Simulation summary

Q: What does WC give for the (010) BaCuBiTe₃ surface (P2₁/m) (13.2 Å thick film)?
A: The ionization potential is 4.15 eV.

Q: What does PBEsol give for a neutral vacancy on the Ag sublattice in Rh₂AgZn₃ (Cmmm) (24-atom supercell, referenced to the pure elements)?
A: The formation energy is 0.54 eV.

Task: estimate the TASK result for the (101̄0) Pt₅Al surface (P6̄2m) (16.6 Å thick film).
Answer: work function 4.97 eV

Task: estimate the MACE-MPA-0+D3(BJ) (machine-learned potential) result for Mg₂Ge₃O₈ (C2/m).
Answer: bulk modulus 142 GPa

Task: estimate the PBEsol result for a Zr dopant on a Ta site in Ta₂Au (Fmmm) (dopant: Zr, 5.56%).
Answer: density of states within about 0.4 eV of the Fermi level 0.669 states/eV per atom

Q: What does PBEsol give for the (010) Rh₅Sn surface (Cmmm) (5.8 Å thick film)?
A: The work function is 5.06 eV.

Task: estimate the PBEsol result for K₄NaLiP₂ (C2/m).
Answer: hole mass (harmonic mean over directions) 1.001 m_e

Task: estimate the r2SCAN result for a neutral vacancy on the Al sublattice (next to 2 As and 2 Sb) in InAl₃As₂Sb₂ (P4̄m2) (32-atom supercell, referenced to the pure elements).
Answer: formation energy 3.41 eV

Q: What does PBEsol give for Cs2RbMnO4 (Imm2)?
A: The volume is 22.1 Å³/atom.

Q: What does PET-OMat-S (machine-learned potential) give for a neutral vacancy on the vanadium sublattice (7-fold site) in V₂Se₃ (C2/m) (in the vanadium-rich limit, using a cell of 30 atoms) (remark: doubtful: it includes the strain energy of another functional's geometry)?
A: The formation energy is 2.34 eV.

Q: What does PET-MAD-S 1.6 (machine-learned potential) give for LaY2Lu3N6 (C2/m)?
A: The volume is 14.5 Å³/atom.

Task: estimate the r2SCAN result for the (101̄0) Ca₄Pt₃Ag surface (R3̄m) (5.7 Å thick film) (remark: doubtful: the cells may differ in a second way, such as a distortion that only some of them made, so their differences needn't come from the stated change).
Answer: surface energy 0.85 J/m2

Task: estimate the r2SCAN result for the (110) CoPt₈ surface (I4/mmm) (11.7 Å thick film).
Answer: mean distance to the nearest neighbour 2.682 Å, distance between the film's outermost nuclei 9.601 Å and shortest distance between two atoms 2.639 Å

Q: What does HSE06 give for Ta7Ni6 (R-3m)?
A: The density of states within about 0.4 eV of the Fermi level is 0.672 states/eV per atom.

Task: estimate the MACE-MPA-0 (machine-learned potential) result for the (010) SrAgVTe₃ surface (P2₁/m) (8.4 Å thick film).
Answer: surface energy 0.38 J/m2

Task: estimate the PBEsol result for Au₂In₂Bi (Cmc2₁).
Answer: elastic Debye temperature 129.9 K

Q: What does WC give for a neutral vacancy on the Sr sublattice in Sr₂AuZn₄Al₃ (P4̄m2) (40-atom supercell, referenced to the pure elements) (remark: doubtful: it includes the strain energy of another functional's geometry)?
A: The formation energy is 3.35 eV.

Q: What does HSE06 give for Cd₂SiGeP₃As (P1)?
A: The elastic Debye temperature is 346.2 K.

Q: What does WC give for Zn substituting for Ga (site 2 of 8) in Ga8PAs7 (Cm) (1 in 16) (remark: doubtful: it includes the strain energy of another functional's geometry)?
A: The substitution energy is 0.76 eV.

Task: estimate the BEEF-vdW result for the (101̄1) Pd₄Ag surface (R3̄m) (9.5 Å thick film) (remark: doubtful: it includes the strain energy of another functional's geometry).
Answer: surface energy 1.38 J/m2

Task: estimate the PBEsol+DMFT result for an Ir dopant on a Co site in VCoPtPd (I4̄m2) (on 1 of 8 sublattice sites).
Answer: largest lasting moment of a d shell in the paramagnet 0.799 μB and largest instantaneous moment of a d shell 1.978 μB

Task: estimate the PBEsol result for Fe₅Al₃B₂ (P4/mbm).
Answer: lattice constant a 8.558 Å and lattice constant c 2.772 Å

Q: What does PET-OMat-S (machine-learned potential) give for a N dopant on a C site in V₃SiC (Cmcm) (on 1 of 6 sublattice sites)?
A: The substitution energy is -1.31 eV.

Q: What does r2SCAN give for Pb₃SnTe₃S (Cm)?
A: The volume is 32.7 Å³/atom.

Q: What does HSE06 give for the (001) Sc₂Zr₂N₃ surface (C2/m) (5.4 Å thick film)?
A: The calculated band gap is 0.00 eV.

Task: estimate the r2SCAN result for the (100) VMo₄ surface (C2/m) (18.9 Å thick film).
Answer: surface energy 3.11 J/m2

Task: estimate the r2SCAN result for the (110) Pt₅Ge surface (C2/m) (8.9 Å thick film).
Answer: mean distance to the nearest neighbour 2.532 Å, distance between the film's outermost nuclei 7.159 Å and shortest distance between two atoms 2.492 Å

Q: What does optPBE-vdW give for CdZnO2 (Pna21) (remark: doubtful: it includes the strain energy of another functional's geometry)?
A: The formation energy is -1.37 eV/atom.

Q: What does r2SCAN give for Ta₅Mo₄Ni (P4/mmm)?
A: The lattice constant a is 3.216 Å, the lattice constant c is 15.67 Å, the density is 13.80 g/cm³, the mean distance to the nearest neighbour is 2.753 Å and the shortest distance between two atoms is 2.712 Å.

Q: What does PBEsol give for the (010) surface of IrSb2 (P21/c) (9.8 Å film)?
A: The work function is 4.77 eV.

Q: What does r2SCAN give for the (100) ZrGaSe surface (P4/nmm) (5.5 Å thick film)?
A: The surface energy is 1.45 J/m2.

Q: What does EAM (force field) give for Pd₃Cu₂ (P4/mmm) (remark: without LO-TO splitting)?
A: The highest zone-center phonon is 237 cm-1.